At the r2SCAN+rVV10 level, orthorhombic Ca$_{2}$SrBr$_{6}$ in Pbca shows a volume of 30 Å³/atom.

At the r2SCAN level, tetragonal IrMn$_{2}$P$_{2}$ in P4$_{2}$/nmc shows a density of 8.13 g/cm³, a cohesive energy of 4.65 eV/atom and a states at Fermi level of 0.406 per eV per atom.

According to r2SCAN, monoclinic Fe$_{2}$Cu$_{2}$TeS$_{3}$ in C2 has a formation energy of -0.4 eV/atom.

According to PBEsol, trigonal WVNaO$_{6}$ in P3 has a volume of 13 Å³/atom.